Computed values

Calculations on K2NaAg3(CN)6 (P-31m) with r2SCAN yield a bulk over shear modulus of 2.84, a longitudinal sound speed of 3.24 km/s, a transverse sound speed of 1.59 km/s, a mean sound speed of 1.78 km/s, a Debye temperature of 196 K and a minimum lattice thermal conductivity of 0.49 W/(m K).